{"compound": "BaPtZn", "space_group": "P63/mmc", "system": "(11-20)-oriented surface, t_film = 4.4 Å", "method": "optPBE-vdW", "remark": "doubtful", "workfunction [eV]": 2.76}
{"compound": "W2Mo", "space_group": "Cmcm", "system": "(001) surface, 11.1 Å film", "method": "LDA", "workfunction [eV]": 4.54}